Calculated properties

The Se_O defect in monoclinic zirconium(IV) oxide in P21/c (charge +3, spin 1/2, on the O site with 3 Zr at a mean 2.09 Å, about C1 symmetry, nucleus: Zr with 7 O at 2.03 to 2.30 Å and 1 Se at 3.54 Å, 3.54 Å from the atom with the most spin) was studied in DD-PBE0 on HSE06 geometries (remark: this charge is never the stable one; the isotropic part lacks core polarization), where its ⁹¹Zr anisotropic hyperfine coupling constant b (A∥ = a + 2b) equals -1.41 MHz.